First-principles data

DFT (r2SCAN) gives Ag substituting for Pd in BaSr3Pd (Pm-3m) (12.5% Ag) a mean density of states in a window of roughly ±0.4 eV centred on E_F of 0.839 states/eV per atom.
hybrid DFT (HSE06) gives a neutral native platinum interstitial (Pt_i) in rhombohedral Pt3Y8PSe4 (R-3m) (32-atom host supercell) a mean density of states in a window of roughly ±0.4 eV centred on E_F of 0.475 states/eV per atom.
rVV10 predicts that orthorhombic MoW2NbS8 (Imm2) has a mean density of states in a window of roughly ±0.4 eV centred on E_F of 0.309 states/eV per atom.
WC gives SrPbZnReO6 (I-4) a mean density of states in a window of roughly ±0.4 eV centred on E_F of 0.421 states/eV per atom, a spin polarization near E_F of 45.18 % and a highest spin moment of any atom of 0.645 μ_B.
rev-vdW-DF2 gives a neutral zirconium vacancy (V_Zr) in hexagonal ZnZr2N (P63/mmc) (32-atom host supercell) a mean density of states in a window of roughly ±0.4 eV centred on E_F of 0.547 states/eV per atom.
r2SCAN+SOC predicts that SrInBi2 (P4/mmm) has a mean density of states in a window of roughly ±0.4 eV centred on E_F of 0.423 states/eV per atom.
SOGGA11 gives orthorhombic NiTiP (Pnma) a mean density of states in a window of roughly ±0.4 eV centred on E_F of 0.687 states/eV per atom.
r2SCAN+SOC predicts that a substitutional lanthanum impurity at the calcium site (La_Ca) (next to 8 Ge and 4 Pt) in hexagonal PtCa2Ge3 (P6/mmm) (1 in every 8 substituted) has a mean density of states in a window of roughly ±0.4 eV centred on E_F of 0.271 states/eV per atom.